Simulation summary

| crystal | symmetry | system | theory | result |
|---|---|---|---|---|
| Ru2Ir3B3 | P3m1 | - | r2SCAN | magnetic moment per atom 0.00 μB per atom |
| RuO2 | Pnma | - | r2SCAN+rVV10 | maximum local magnetic moment 0.72 Bohr magnetons; μ0M 0.00 T; magnitude of the spin polarisation of the Fermi-level density of states 0.00 %; magnetic energy difference ΔE = E_other − EFM (lowest-energy other order) -43 meV per magnetic atom |
| Cu3Sb | I-43d | - | r2SCAN | magnetic moment per atom 0.00 μB per atom |
| RbSbS3 | P21 | neutral antimony-site vacancy, at the Sb-rich extreme | r2SCAN+rVV10 | ΔEf 1.64 eV |